Simulation summary

- Sn2Si3Ge5 (space group I-4m2): GFN1-xTB (tight binding) volume 25.0 Å³ per atom
- CdPO3 (space group R3), uniaxially strained by +1.2% along [0001]: DFT-PBEsol volume 16.7 Å³ per atom